Computed values

Pd₂TeCl₂ [C2/c]
functional: derived from perturbation theory for the dielectric response (r2SCAN)
partial birefringence n_g − n_m: 0.753